First-principles data

Sr2SnTiO6 (I4/m, #87) | r²SCAN | formation energy from the elements: -3.01 eV per atom